With PBE+D3(BJ), we obtain for a neutral S vacancy (site 2 of 6) in WMoS3Se (P3m1) (36-atom cell, from the pure elements) a formation energy E_f of 3.50 eV.

With PW91, we obtain for a neutral missing Bi atom (VBi) in Bi2O2Se (I4/mmm, #139) (25-atom supercell, referenced to the pure elements) (remark: doubtful: it includes the strain energy of another functional's geometry) a formation energy E_f of 4.10 eV.

Calculations on a neutral interstitial F atom (F_i) in GaAlO3 (R32, #155) (40-atom supercell, referenced to the pure elements) with PBEsol yield a formation energy E_f of 2.66 eV.

Calculations on a neutral missing Ir atom (VIr) in rutile IrO2 (supercell of 24 atoms, under iridium-rich conditions) with LDA (remark: doubtful: it includes the strain energy of another functional's geometry) yield a formation energy E_f of 3.82 eV.

With PET-OMAD-S (machine-learned potential), we obtain for a neutral missing Pt atom (VPt) in fluorite-type PtAl2 (Fm-3m, #225) (supercell of 24 atoms, under platinum-rich conditions) a formation energy E_f of 3.63 eV.

Calculations on a neutral O vacancy (site 6 of 6) in Zn3AlGaO6 (R3m) (33-atom cell, from the pure elements) with SevenNet-l3i5+D3(BJ) (machine-learned potential) yield a formation energy E_f of 4.93 eV.

Calculations on a neutral missing Ge atom (VGe) (next to 1 Ge and 3 Si) in ordered Si0.5Ge0.5 (Ama2, #40) (supercell of 32 atoms, under germanium-rich conditions) with PBEsol (remark: doubtful: a label or description may not fit the structure that was computed) yield a formation energy E_f of 2.44 eV.

Calculations on a neutral missing Ti atom (VTi) (site 3 of 3) in Ti3NbC2 (Imm2, #44) (24-atom supercell, referenced to the pure elements) with PBEsol yield a formation energy E_f of 4.81 eV.

With r2SCAN, we obtain for a neutral Co vacancy in CoNiSi4 (R-3m) (24-atom cell, from the pure elements) a formation energy E_f of 3.08 eV.

Calculations on a neutral missing Sb atom (VSb) (site 2 of 2) in Bi2Sb2Te5Se (P1, #1) (30-atom supercell, referenced to the pure elements) with PBE+D4 (remark: doubtful: it includes the strain energy of another functional's geometry) yield a formation energy E_f of 2.06 eV.

Calculations on a neutral Se interstitial in Se (P3121) (27-atom cell, from the pure elements) with r2SCAN+D3(BJ) (remark: doubtful: it relaxed to a cell whose proportions differ from the given one's by over 8%) yield a formation energy E_f of 0.95 eV.

Calculations on a neutral N vacancy (site 3 of 4) in B3N2P (Cm) (36-atom cell, from the pure elements) with MACE-MPA-0 (machine-learned potential) (remark: doubtful: it relaxed to a cell whose proportions differ from the given one's by over 8%) yield a formation energy E_f of 3.29 eV.

Calculations on neutral antisite Ni on the Fe sublattice (NiFe) in L10 NiFe (P4/mmm, #123) (supercell of 32 atoms, under iron-rich conditions) with MACE-MPA-0 (machine-learned potential) yield a formation energy E_f of 0.01 eV.

With vdW-DF-cx, we obtain for neutral antisite Mo on the Te sublattice (MoTe) (site 3 of 3) in ordered MoSe0.5Te1.5 (P3m1, #156) (24-atom supercell, referenced to the pure elements) (remark: doubtful: it includes the strain energy of another functional's geometry) a formation energy E_f of 4.13 eV.

Calculations on neutral antisite Sb on the Bi sublattice (SbBi) in Y4Bi3Sb (Pm-3m, #221) (32-atom supercell, referenced to the pure elements) with LAK (remark: doubtful: it includes the strain energy of another functional's geometry) yield a formation energy E_f of -0.69 eV.

Calculations on neutral antisite Mg on the Sc sublattice (MgSc) in MgSc2Ga2 (P4/mbm, #127) (30-atom supercell, referenced to the pure elements) with LDA (remark: doubtful: it includes the strain energy of another functional's geometry) yield a formation energy E_f of 1.17 eV.